DFT (PBEsol) gives the (001) facet of cubic Cr4SnS8 [F-43m] (film thickness 10.0 Å) a surface energy of 0.34 J/m2.
r2SCAN meta-GGA predicts that the (010) facet of orthorhombic Y6Au5Sn [Cmmm] (film thickness 22.8 Å) has a work function of 3.42 eV.
PET-OMat-S (machine-learned potential) predicts that CsRb3Gd4Se8 [R-3m] has a shear modulus (Hill average) of 19.90 GPa, a Young's modulus (Hill average) of 49.94 GPa, an elastic constant C11 of 64.38 GPa, an elastic constant C12 of 19.00 GPa, an elastic constant C13 of 19.56 GPa and an elastic constant C33 of 60.56 GPa.
DFT-LDA predicts that cubic Nb2WMo [F-43m] has a computed band gap of 0.00 eV.
r2SCAN meta-GGA predicts that monoclinic HfZr5C3O2 [Cm] has a density of states within about 0.4 eV of the Fermi level of 0.282 states/eV per atom, a shear modulus (Hill average) of 118.7 GPa, a Young's modulus (Hill average) of 295.7 GPa, an energy of mixing from Zr6C3O2 and Hf6C3O2 in the C2/m structure of -2.674 meV/atom, a Poisson's ratio (Hill average) of 0.246 and a longitudinal speed of sound in a polycrystal of 6.740 km/s.
r2SCAN meta-GGA gives the (010) facet of orthorhombic La3Al3Si [Imm2] (film thickness 6.6 Å) a surface energy of 1.18 J/m2.
BEEF-vdW gives a neutral boron vacancy defect (Vac_B) in orthorhombic Fe4Co3NiB4 [Amm2] (36-atom cell, chemical potentials of the pure elements) (remark: doubtful: it includes the strain energy of another functional's geometry) a formation energy of 1.35 eV.
HSE06 hybrid DFT predicts that LaB2 [P6/mmm] has a computed band gap of 0.00 eV.
HSE06 hybrid DFT predicts that a neutral lanthanum-on-indium antisite (La_In) in cubic La6In2O [Fm-3m] (36-atom cell, chemical potentials of the pure elements) (remark: doubtful: it includes the strain energy of another functional's geometry) has a formation energy of 2.57 eV.
DFT-LDA gives lithium on the cadmium site (Li_Cd) in rhombohedral CdSnAsSb [R3m] (1 in every 7 substituted) (remark: doubtful: it includes the strain energy of another functional's geometry) a substitution energy of -0.35 eV.
r2SCAN+rVV10 gives tetragonal FeIr2Rh [I4/mmm] a magnetic moment of 0.87 μB/atom.
HSE06 hybrid DFT gives the (010) surface of LaCrSe3 [Pnma] (5.9 Å film) an ionization potential of 5.67 eV.